Computed values

We ran r²SCAN on r²SCAN+rVV10 geometries on a surface Ru atom (bonded to 9 Ru, and to N of the adsorbate; 0.2 Å above the adsorbate-free surface's top heavy atom) beside the adsorbed product of the step SiH3(NiPr2) → SiH3* + NiPr2* on bare Ru(0001) (coverage 0.99 per nm²) (remark: the product may have lower forms) and found that its ground-state Bader charge of Ru is 0.25 e and its Bader charge on Ru in the core-hole state, including the charge of the hole is -0.06 e.